{"compound": "ZrTaHf2", "space_group": "Fm-3m", "method": "SCAN", "atomic volume [Å³/atom]": 20.3}
{"compound": "LaScIn2O6", "space_group": "R-3", "system": "-1.6% uniaxial strain along [11-20]", "method": "r²SCAN", "computed smallest direct gap [eV]": 3.531}